DFT results

r2SCAN predicts that a substitutional N impurity at the O site next to a substitutional Ta impurity at the Hf site in monoclinic hafnium oxide (P21/c, No. 14) (charge 0, on the O site with 4 Hf at 2.14 to 2.25 Å, atom: N with 1 Ta at 1.97 Å, 3 Hf at 2.17 to 2.25 Å and 1 O at 2.56 Å, part of the defect) has a ground-state Bader charge of N of -1.62 e.